Formula & Symmetry & Functional & Enthalpy of formation [eV atom⁻¹] \\
\hline
Rb$_2$SrCdP$_2$ & P$\bar{4}$m2, no. 115 & r²SCAN+D4+SOC & -0.66 \\